Within r2SCAN+rVV10 with HSE06 band edges, orthorhombic Sc<sub>2</sub>S<sub>3</sub>(111) covered by tetragonal YSi<sub>2</sub>(001) (remark: this method failed a lab check: a barrier's change between two metals on one substrate) is found to have an electron Schottky barrier of 0.254 eV and a hole Schottky barrier of 1.68 eV.

Within r2SCAN+rVV10 with HSE06 band edges, 1L HfS<sub>2</sub>/PtTe (remark: this method failed a lab check: a barrier's change between two contacts, against spectra) is found to have an electron Schottky barrier of 0.289 eV and a hole Schottky barrier of 1.76 eV.

Fm-3m CoSi2(110) on Fd-3m La2Zr2O7(110) was studied in r2SCAN+rVV10 with HSE06 band edges (remark: this method failed a lab check: a barrier's change between two metals on one substrate), where its electron Schottky barrier equals 2.04 eV and its hole Schottky barrier equals 3.51 eV.

rhombohedral InSe(0001) covered by tetragonal MoO<sub>2</sub>(001) was studied in r2SCAN+rVV10 with HSE06 band edges (remark: this method failed a lab check: a barrier's change between two metals on one substrate), where its electron Schottky barrier equals -0.251 eV and its hole Schottky barrier equals 1.37 eV.

Within r2SCAN+rVV10 with HSE06 band edges, Zr-terminated CaZrO<sub>3</sub>(010) covered by Bi(0001) is found to have an electron Schottky barrier of 2.93 eV.

Within r2SCAN+rVV10 with HSE06 band edges, trigonal BaSb<sub>2</sub>O<sub>6</sub>(10-11) covered by fcc Au(111) (remark: this method failed a lab check: a barrier's change between two metals on one substrate) is found to have an electron Schottky barrier of 1.49 eV and a hole Schottky barrier of 3.38 eV.

monoclinic ZrO<sub>2</sub>(110) covered by CsCl-type ThTe(111) was studied in r2SCAN+rVV10 with HSE06 band edges (remark: this method failed a lab check: a barrier's change between two metals on one substrate), where its electron Schottky barrier equals 0.550 eV and its hole Schottky barrier equals 4.65 eV.

Within r2SCAN+rVV10 with HSE06 band edges, the Ta2C(0001) [P-3m1]/Cu2ZnGeS4(001) [I-42m] contact (remark: this method failed a lab check: a barrier's change between two metals on one substrate) is found to have an electron Schottky barrier of 0.982 eV and a hole Schottky barrier of 0.679 eV.